Task: estimate the r²SCAN result for an O atom (bonded to 2 In and 1 Ga; 3.07 Å from the defect) at an O vacancy holding one H (charge +1; as H on metal; the missing O was bonded to 2 In and 1 Ga; nearest metals In at 2.1 Å, In at 2.2 Å, Ga at 2.9 Å, Zn at 3.8 Å and Zn at 4.1 Å) in amorphous InGaZnO4 of low density (5.53 g/cm³) (remark: such values missed their lab check; a learned potential made the glass).
Answer: quadrupole coupling C_Q of ¹⁷O 5.12 MHz and field-gradient asymmetry η 0.33